DFT results

At the TASK level, oxygen-vacancy–nitrogen complex near the amorphous HfO₂/amorphous SiO₂ interface (model no. 2) (1.0 Å into the amorphous HfO2 from interface 1) (remark: one site in one model; a metastable level in HSE06; the same calculation in HSE06 missed its lab check) shows a (+2/+1) charge transition level above the VBM of amorphous HfO₂ of 1.89 eV and a (+1/0) charge transition level above the VBM of amorphous HfO₂ of 0.60 eV.

According to HISS, defect complex of an oxygen vacancy and an added hydrogen atom near the a-HfO₂/a-Al₂O₃ heterointerface (5.0 Å into the amorphous Al2O3 from interface 1) (remark: one site in one model; a metastable level in HSE06; the same calculation in HSE06 missed its lab check) has a (0/-1) charge transition level above the VBM of amorphous HfO₂ of 5.11 eV.